Simulation summary

compound  space group  case  method  remark  near-Fermi-level density of states (DOS, window half-width ≈ 0.2 eV) [states/eV per atom]  mean magnitude of the group velocity on the Fermi surface [10⁵ m/s]  direction-averaged Drude plasma frequency [eV]  basal-plane Drude plasma energy ħω_p [eV]  intraband plasma frequency ω<sub>p</sub> (E ∥ c) [eV]  resistivity–mean free path product in the basal plane [10⁻¹⁶ Ω m²]
hexagonal Ru-Rh compound Ru<sub>3</sub>Rh  P-6m2  with the lattice vectors of Ru<sub>3</sub>Co  PBEsol  doubtful  0.769  5.769  7.913  8.376  6.895  4.697